Calculated properties

Calculations on Pt2CuLi in No. 47 with DFT-PBEsol yield an electronic DOS in a window of about ±0.2 eV centered on the Fermi energy of 0.755 states/eV per atom, an average electron speed at the Fermi level of 3.996 10⁵ m/s, a polycrystalline shear modulus in the Voigt-Reuss-Hill approximation of 56.73 GPa, a modulus of elasticity (Hill average) of 152.1 GPa, a Drude plasma energy ħω_p averaged over directions of 6.362 eV and a direction-averaged ρλ of 7.889 10⁻¹⁶ Ω m².